First-principles data

formula  case  functional  remark  result
single Mo adatom on Ag-substituted W(110) (Ag in 1/4 of the top layer)  -  transition-state theory on r2SCAN+rVV10  not checked against measurements; the added element's arrangement is assumed  surface-diffusion hop rate per path, lowest-barrier direction, 25 °C 3e-18 s⁻¹; surface-diffusion hop rate per path, lowest-barrier direction, 100 °C 3.8e-12 s⁻¹; surface-diffusion hop rate per path, lowest-barrier direction, 250 °C 3.5e-05 s⁻¹; surface-diffusion hop rate per path, lowest-barrier direction, 400 °C 0.25 s⁻¹
gas-phase reaction GaH3(py) → GaH3 + pyridine  py: pyridine  r2SCAN-D4//PBE0-D3(BJ)  this method missed its lab check  DH_298 (bond dissociation enthalpy) 99.9 kJ mol⁻¹
O(2×1)/Mo(110) with threefold-hollow adsorption at θ_O = 0.5  surface Mo atom (bonded to 2 O and 10 Mo, and to Mo of the adsorbate; 1.1 Å below the adsorbate-free surface's top heavy atom) beside reacted Mo(C6H6)2 (split into C6H6Mo (on Mo and O) and C6H6 (with no bond to the surface)), adsorbed at a surface density of 0.89 × 10¹⁴ per cm²  PBEsol ΔSCF on r2SCAN+rVV10 geometries  its lab check passed, but had no case like this; other products may be lower  Mo 3d5/2 core-electron binding energy (CEBE) from E$_F$ on a scale anchored to one measured line 228.08 eV; Mo 3d5/2 core-level shift with respect to the substrate line 0.18 eV
reaction Al(N(CH3)2)(iPr-amd)* → Al(N(CH3)2)* + iPr-amd* on Al-terminated θ-CuAl2(001)  iPr-amd: N,N'-diisopropylacetamidinate  r2SCAN+rVV10//rev-vdW-DF2  the same calculation in rev-vdW-DF2 missed its lab check; the surface itself rearranges; only an estimate, as no saddle converged  activation barrier relative to the adsorbed reactant 1.41 eV
clean (110) surface of RuAl  C atom (bonded to 3 H, and to Al and 2 Ru of the surface) of intact adsorbed CH3, adsorbed at a surface density of 1.00 × 10¹⁴ per cm²  r2SCAN+rVV10  -  min. C-H bond distance 1.10 Å; longest C-H bond distance 1.12 Å; adsorbate–surface C–Al bond length 2.26 Å; adsorbate–surface C–Ru bond length 2.28 Å; height relative to the topmost heavy atom of the surface before adsorption 1.7 Å
adsorbate-free monoclinic HfO$_2$(-111)  one impact of a neutral 50 eV Ar atom, incident along the normal, aimed at a point 0.1 Å from the middle of the widest gap between the top atoms, on a line that passes 0.30 Å from O 2.0 Å below the top and 1.78 Å from Hf 1.5 Å below the top, slab at 0 K, depths below the host's highest atom, negative above it  r2SCAN molecular dynamics  one trajectory, not a mean  kinetic energy of the substrate at t = 0.8 fs 0.00 eV; kinetic energy of the substrate at t = 5 fs 0.00 eV; kinetic energy of the substrate at t = 9.2 fs 0.00 eV; kinetic energy of the substrate at t = 13.4 fs 0.03 eV; kinetic energy of the substrate at t = 17.7 fs 0.26 eV; kinetic energy of the substrate at t = 22.5 fs 3.14 eV
native oxide of Co metal (wurtzite CoO(0001) model, 5.7 bridging OH groups per nm²)  reaction Ru(tmm)(CO)3 → C7H5O3Ru* + H* (by C-H scission, and then H2O leaves to the gas; Ru(tmm)(CO)3 = tricarbonyl(trimethylenemethane)ruthenium) at a full inhibitor layer of acetylacetone (enol) (bound by Hacac + OH* → C5H7O2* + H2O; 2.8 per nm²), simulation cell cross-section 1.40 nm²  r2SCAN+rVV10  -  Bader net atomic charge of the reacting Co at the saddle point 1.23 e; Bader net atomic charge of the reacting O at the saddle point -1.27 e; Bader net atomic charge of the reacting C at the saddle point -0.47 e; Bader net atomic charge of the reacting H at the saddle point 0.56 e
layered hexagonal (held flat) Al0.83Sc0.17N with Gd on 2.08% of the cation sites  stress-free, one quasi-random Al39Sc8GdN48 cell  HSE06 on r2SCAN+rVV10 geometries  not checked against measurements; 4f levels left out  highest occupied level relative to that of the wurtzite phase, aligned at the anions 1.33 eV; shift of the conduction band minimum from its wurtzite-phase value, referenced to the anions -0.27 eV